* low-density amorphous InGaZnO4 (mass density 4.75 g/cm³) containing an H_i defect, q = -1, H attached to an O that binds Ga at 1.94 Å, Zn at 2.07 Å and Zn at 2.44 Å, with the second-nearest O 1.81 Å from H: r²SCAN (remark: a learned potential made the glass; this method's wavenumbers just missed their lab check) harmonic O-H stretch wavenumber 3256 cm-1, O-H bond length 0.990 Å, Bader charge of H 0.61 e